Task: estimate the PET-OMAD-S (machine-learned potential) result for CdZnTe2 (P3m1) (+3% biaxial strain in the (0001) plane).
Answer: strain energy 12.89 meV atom⁻¹ and mean biaxial stress (tension positive) 2.154 GPa

Task: estimate the PET-OMat-S (machine-learned potential) result for magnesium selenide (MgSe) (P63mc, hexagonal) (shear strain of +3.6% between the [11-20] and [1-100] directions).
Answer: strain energy 1.675 meV atom⁻¹ and shear component of the stress tensor 0.546 GPa

Q: What does PBEsol give for Ru3Ta (Pm-3m, cubic) (uniaxial strain ε = +1% along [110]) (remark: doubtful: the k-mesh, or the interpolation on it, may be too coarse)?
A: The strain energy is 1.575 meV atom⁻¹ and the stress along the uniaxial loading direction (positive for tension) is 3.676 GPa.

Q: What does PET-MAD-S 1.6 (machine-learned potential) give for Nb2Hf3O10 (I4/mmm, tetragonal) (under biaxial strain of +2.4% in the (001) plane, other dimensions fixed)?
A: The strain energy is 24.91 meV atom⁻¹ and the mean biaxial stress (tension positive) is 15.18 GPa.

Task: estimate the rigid-ion Morse (force field) result for GeSiO4 (P-421m, tetragonal) (+1.5% [001] uniaxial strain, lateral dimensions fixed).
Answer: strain energy 3.531 meV atom⁻¹ and stress along the uniaxial loading direction (positive for tension) 8.336 GPa

Q: What does r2SCAN give for zinc-blende gallium(III) arsenide (F-43m, cubic) (+3% (001) biaxial strain)?
A: The strain energy is 14.69 meV atom⁻¹ and the mean biaxial stress (tension positive) is 3.309 GPa.

Task: estimate the PET-OMAD-S (machine-learned potential) result for cobalt sulfoantimonide (CoSbS) (P213, cubic) (uniaxial strain ε = -0.5% along [001]).
Answer: strain energy 0.311 meV atom⁻¹ and stress along the uniaxial loading direction (positive for tension) -1.249 GPa

Q: What does PBE give for high quartz (silicon dioxide) (under biaxial strain of +2% in the (11-20) plane, other dimensions fixed)?
A: The strain energy is 10.09 meV atom⁻¹ and the mean biaxial stress (tension positive) is 5.762 GPa.

Q: What does CHGNet 0.3.0 (machine-learned potential) give for VYO3 (Imma, orthorhombic) (uniaxial strain ε = -1% along [010])?
A: The strain energy is 0.400 meV atom⁻¹ and the stress along the uniaxial loading direction (positive for tension) is -1.037 GPa.

Q: What does GFN1-xTB (tight binding) give for Al2PAs (P3m1, trigonal) (-4.5% (11-20) biaxial strain)?
A: The strain energy is 30.56 meV atom⁻¹ and the mean biaxial stress (tension positive) is -4.318 GPa.

Task: estimate the PBEsol result for Nb3TaO8 (Cmmm, orthorhombic) (shear strain of +3.6% between the [010] and [100] directions).
Answer: strain energy 2.026 meV atom⁻¹ and shear component of the stress tensor 1.562 GPa

Task: estimate the PBE result for ZnMgSe2 (P3m1, trigonal) (under biaxial strain of +2.4% in the (0001) plane, other dimensions fixed).
Answer: strain energy 9.620 meV atom⁻¹ and mean biaxial stress (tension positive) 2.510 GPa

Task: estimate the PBE result for B2NP (R3m, rhombohedral) (under biaxial strain of +3% in the (0001) plane, other dimensions fixed).
Answer: strain energy 24.06 meV atom⁻¹ and mean biaxial stress (tension positive) 13.75 GPa

Q: What does CHGNet 0.3.0 (machine-learned potential) give for WTa (Cmmm, orthorhombic) (-2.4% (100) biaxial strain)?
A: The strain energy is 10.40 meV atom⁻¹ and the mean biaxial stress (tension positive) is -4.144 GPa.

Task: estimate the r2SCAN result for SnSe2O6 (Pa-3, cubic) (uniaxial strain ε = -1.5% along [001]).
Answer: strain energy 0.438 meV atom⁻¹ and stress along the uniaxial loading direction (positive for tension) -0.521 GPa

Q: What does PET-MAD-S 1.6+D3(BJ) (machine-learned potential) give for GaAl3P3As (Cm) (+2% biaxial strain in the (001) plane)?
A: The strain energy is 7.116 meV atom⁻¹ and the mean biaxial stress (tension positive) is 2.694 GPa.

Task: estimate the SevenNet-l3i5 (machine-learned potential) result for AlGaO3 (R3c, rhombohedral) (uniaxial strain ε = +1.5% along [0001]).
Answer: strain energy 2.159 meV atom⁻¹ and stress along the uniaxial loading direction (positive for tension) 4.937 GPa

Q: What does MEAM (force field) give for MnFe2Ni9 (Cmmm) (+1.6% biaxial strain in the (001) plane, other dimensions held)?
A: The strain energy is 6.907 meV atom⁻¹ and the mean biaxial stress (tension positive) is 5.907 GPa.

Q: What does MACE-MPA-0 (machine-learned potential) give for Zn2HgBeTe4 (Pm, monoclinic) (under biaxial strain of +4.5% in the (001) plane, other dimensions fixed)?
A: The strain energy is 36.13 meV atom⁻¹ and the mean biaxial stress (tension positive) is 3.885 GPa.

Q: What does PBEsol give for caesium magnesium fluoride (CsMgF3) (Pm-3m, cubic) (+3% [111] uniaxial strain, lateral dimensions fixed)?
A: The strain energy is 4.636 meV atom⁻¹ and the stress along the uniaxial loading direction (positive for tension) is 3.810 GPa.

Task: estimate the PET-OMat-S+D3(BJ) (machine-learned potential) result for MgGeSb2 (Pna21, orthorhombic) (+1% (001) biaxial strain).
Answer: strain energy 1.571 meV atom⁻¹ and mean biaxial stress (tension positive) 0.803 GPa

Q: What does PBEsol give for Sr2SnS4 (Ama2) (-1.2% biaxial strain in the (010) plane)?
A: The strain energy is 2.200 meV atom⁻¹ and the mean biaxial stress (tension positive) is -1.079 GPa.

Q: What does GFN1-xTB (tight binding) give for Al3Ga2NP4 (Cm, monoclinic) (-1.5% (100) biaxial strain)?
A: The strain energy is 4.125 meV atom⁻¹ and the mean biaxial stress (tension positive) is -2.275 GPa.

Q: What does PBEsol give for a nanosheet of MoSSe (biaxially strained in plane by +2%)?
A: The strain energy is 10.78 meV atom⁻¹ and the mean in-plane stress (σxx + σyy)/2 (negative in compression) is 2.931 N/m.

Task: estimate the MACE-MPA-0 (machine-learned potential) result for La3Si2N3O4 (Immm, orthorhombic) (+0.75% (001) biaxial strain).
Answer: strain energy 1.231 meV atom⁻¹ and mean biaxial stress (tension positive) 2.140 GPa

Task: estimate the MACE-MPA-0 (machine-learned potential) result for Sn2AuAgNi4 (P4/mmm, tetragonal) (-1.5% (001) biaxial strain).
Answer: strain energy 0.870 meV atom⁻¹ and mean biaxial stress (tension positive) -0.608 GPa

Q: What does PW91 give for a nanosheet of GeSSe (-1.2% in-plane uniaxial strain perpendicular to the shortest lattice vector)?
A: The strain energy is 1.026 meV atom⁻¹ and the 2D uniaxial stress σ (positive in tension) is -0.521 N/m.

Q: What does WC give for BiSbAs2O10 (P-1, triclinic) (-2% (100) biaxial strain)?
A: The strain energy is 3.849 meV atom⁻¹ and the mean biaxial stress (tension positive) is -2.184 GPa.

Q: What does MACE-MPA-0 (machine-learned potential) give for NbTa3N4O4 (Cm, monoclinic) (+1% (001) biaxial strain)?
A: The strain energy is 3.145 meV atom⁻¹ and the mean biaxial stress (tension positive) is 3.592 GPa.

Task: estimate the PET-OMat-S+D3(BJ) (machine-learned potential) result for CaBa4O5 (I4/mmm, tetragonal) (under biaxial strain of +1.6% in the (100) plane, other dimensions fixed).
Answer: strain energy 4.960 meV atom⁻¹ and mean biaxial stress (tension positive) 2.295 GPa

Task: estimate the PBE result for Cd2STe (R3m) (+3% uniaxial strain along [1-100], other dimensions held).
Answer: strain energy 5.417 meV atom⁻¹ and stress along the uniaxial loading direction (positive for tension) 1.795 GPa

Q: What does PBEsol give for SnHf2SiO8 (I-4m2, tetragonal) (-1% (001) biaxial strain)?
A: The strain energy is 2.810 meV atom⁻¹ and the mean biaxial stress (tension positive) is -3.708 GPa.